Formula, Symmetry, System, Method, Remark, Result
Al2TiN3, Cmmm, on the lattice of Sc2TiN3, WC, -, density of states within about 0.4 eV of the Fermi level 0.272 states/eV per atom
W5Se6Te4, P-3m1, on the lattice of Pt5Se6Te4, rVV10, -, density of states within about 0.4 eV of the Fermi level 1.137 states/eV per atom; shear modulus (Hill average) 16.71 GPa; Young's modulus (Hill average) 44.42 GPa; elastic constant C11 69.41 GPa; elastic constant C12 34.99 GPa; elastic constant C13 74.67 GPa
HfZrTi6Mn4, I4/mmm, -, HSE06 hybrid DFT, "doubtful: the average over energy may be far from the value at the Fermi level itself, and can even change the other way", density of states within about 0.4 eV of the Fermi level 0.606 states/eV per atom
La6GeTe3S2, C2/m, +2.4% uniaxial strain along [010], HSE06 hybrid DFT, -, "density of states within about 0.4 eV of the Fermi level 0.375 states/eV per atom; energy relative to the unstrained cell 4.036 meV/atom; uniaxial stress, positive in tension 1.719 GPa"
Mg4Ta2Ni3Pd3, P4/mmm, on the lattice of Mg4Ta2Pd3Pt3, rev-vdW-DF2, -, density of states within about 0.4 eV of the Fermi level 0.607 states/eV per atom
TaNbO4, Pmn21, -, SCAN, -, density of states within about 0.4 eV of the Fermi level 0.413 states/eV per atom
Mg2Hf2SbAs, Cmcm, -0.5% biaxial strain in the (001) plane, HSE06 hybrid DFT, -, "density of states within about 0.4 eV of the Fermi level 0.363 states/eV per atom; energy relative to the unstrained cell 0.755 meV/atom; mean in-plane stress, positive in tension -1.107 GPa"
La5Cd2Sn, I4/mcm, -, mBEEF, -, density of states within about 0.4 eV of the Fermi level 1.186 states/eV per atom